We ran PBE+SOC on ordered Mg0.25Cd0.25Zn0.5S (Pm) and found that its ΔE_f is -0.93 eV per atom.

When AlB2N3 (R32) is calculated with PET-OMAD-S (machine-learned potential), the ΔE_f is -0.88 eV per atom.

We ran DFT-PBE on rutile-type SiO2 and found that its ΔE_f is -2.59 eV per atom. Measurements on SiO2 (P42/mnm) find a formation enthalpy of -874.4 kJ/mol (stishovite, 298 K).

We ran DFT (r2SCAN) on Pb4GeCSn2 (Pm) (remark: doubtful: it includes the strain energy of another functional's geometry) and found that its ΔE_f is 0.44 eV per atom.

When TaHfN (P4/nmm) is calculated with DFT (r2SCAN) (remark: doubtful: it includes the strain energy of another functional's geometry), the ΔE_f is -0.83 eV per atom.

We ran r2SCAN+rVV10 on Cd3NiO4 (I4mm) (remark: doubtful: it includes the strain energy of another functional's geometry) and found that its ΔE_f is -1.02 eV per atom.

We ran MACE-MPA-0+D3(BJ) (machine-learned potential) on SrTi2B2O7 (R32) and found that its ΔE_f is -2.81 eV per atom.

When CsTlGe2Cl6 (P4/mmm) is calculated with MACE-MPA-0 (machine-learned potential), the ΔE_f is -1.22 eV per atom.

We ran DFT-PBEsol on Sr2BiTaO6 (I4/m) and found that its ΔE_f is -2.70 eV per atom.

When Sn2SbI (P-6m2) is calculated with PET-OMAD-S (machine-learned potential), the ΔE_f is -0.20 eV per atom.

We ran DFT-PBE on InBTeF4 (F-43m) and found that its ΔE_f is -1.93 eV per atom.

When a 2D slab of SnGaSbTe4 is calculated with SevenNet-0 (machine-learned potential), the ΔE_f is -0.22 eV per atom.